Simulation summary

At the WC level, Fe4Al (I4/m, no. 87) shows a calculated energy gap of 0.0 eV.
According to r2SCAN, IrCr2AsO8 (Cmmm) (remark: doubtful) has a volumetric mass density of 6.994 g/cm3, an average nearest-neighbor distance of 1.882 Å, a unit cell dimension a of 6.260 Å, a unit-cell parameter b of 6.354 Å, a lattice parameter c of 5.958 Å and an average of the 6 shortest interatomic distances from the As site of 1.850 Å.
At the r2SCAN level, BaCaV2O7 (C2, no. 5) (remark: doubtful) shows a mh* (harmonic average over directions) of 4.063 m0.
According to SevenNet-l3i5 (machine-learned potential), Mn7CuN2 (P4/mmm, no. 123) has an E_f of -0.2 eV per atom.